CaMgAg₃AuIn₂ (R3m, rhombohedral), 50% unlike-species pairs, R3m ordering by LDA (remark: doubtful: it includes the strain energy of another functional's geometry) => configurational energy (Cm ordering taken as zero) -6.370 meV atom⁻¹
CaNbVO₆ (P-1, triclinic), 33% unlike-species pairs, P-1 ordering by Hartree-Fock (remark: doubtful: it includes the strain energy of another functional's geometry) => configurational energy (Cm ordering taken as zero) -20.23 meV atom⁻¹
Co2NiIr2Al5 (P1), P1 order by r2SCAN+rVV10 (remark: doubtful: it includes the strain energy of another functional's geometry) => configurational energy (Cm ordering taken as zero) 15.44 meV atom⁻¹
Si₂S₃Se (P-1, triclinic), 0% unlike-species pairs, P-1 ordering by rev-vdW-DF2 => configurational energy (Cm ordering taken as zero) -2.007 meV atom⁻¹
W₂AlInS₈ (C2/m, monoclinic), 100% unlike-species pairs, C2/m ordering by rMS-RPBEl (remark: doubtful: it includes the strain energy of another functional's geometry) => configurational energy (Cm ordering taken as zero) -3.375 meV atom⁻¹
Pt₁₀NiPd (P2/m, monoclinic) by r²SCAN (remark: doubtful: the cells may differ in a second way, such as a distortion that only some of them made, so their differences needn't come from the stated change) => configurational energy (Cm ordering taken as zero) 4.923 meV atom⁻¹
Pt₃AgAu (P1, triclinic) by N12 (remark: doubtful: it includes the strain energy of another functional's geometry) => configurational energy (Cm ordering taken as zero) -0.421 meV atom⁻¹
Cu₂CdSnSe₃Te (Ama2, orthorhombic) by HSE (remark: doubtful: it includes the strain energy of another functional's geometry) => configurational energy (Cm ordering taken as zero) 5.460 meV atom⁻¹
Sr2BiSbO2S3 (P-1), P-1 order with 60% unlike pairs by vdW-DF-C09 (remark: doubtful: it includes the strain energy of another functional's geometry) => configurational energy (Cm ordering taken as zero) 4.159 meV atom⁻¹
Ge₂Bi₂Te₅ (P1, triclinic), 56% unlike-species pairs, P1 ordering by PET-OMat-S (machine-learned potential) => configurational energy (Cm ordering taken as zero) 0.465 meV atom⁻¹
Li₂HgGeS₃Se (P1, triclinic), 67% unlike-species pairs, P1 ordering by r2SCAN-L (remark: doubtful: it includes the strain energy of another functional's geometry) => configurational energy (Cm ordering taken as zero) 6.291 meV atom⁻¹
MgZnS₂ (Cc, monoclinic) by GGA-PBEsol => configurational energy (Cm ordering taken as zero) 0.069 meV atom⁻¹
Ag₂HgSnS₃Se (Pm, monoclinic) by GGA-PBEsol => configurational energy (Cm ordering taken as zero) 69.33 meV atom⁻¹
BaSrY₂O₅ (P-1, triclinic), 0% unlike-species pairs, P-1 ordering by r²SCAN => configurational energy (Cm ordering taken as zero) -3.825 meV atom⁻¹
Sc4AsTeSe3 (P-1), P-1 order with 39% unlike pairs by HSE (remark: doubtful: it includes the strain energy of another functional's geometry) => configurational energy (Cm ordering taken as zero) -9.855 meV atom⁻¹
Al₂Ga₂N₂PAs (Amm2, orthorhombic), 50% unlike-species pairs, Amm2 ordering by WC (remark: doubtful: it includes the strain energy of another functional's geometry) => configurational energy (Cm ordering taken as zero) 2.138 meV atom⁻¹
NbMoWPt₂Si₆ (P1, triclinic), 100% unlike-species pairs, P1 ordering by optB88-vdW (remark: doubtful: it includes the strain energy of another functional's geometry) => configurational energy (Cm ordering taken as zero) 0.822 meV atom⁻¹
BiSbS₄ (P1, triclinic), 60% unlike-species pairs, P1 ordering by B1WC (remark: doubtful: it includes the strain energy of another functional's geometry) => configurational energy (Cm ordering taken as zero) 1.850 meV atom⁻¹
K2CdGeSe3S (Cmm2) by HSE => configurational energy (Cm ordering taken as zero) 0.491 meV atom⁻¹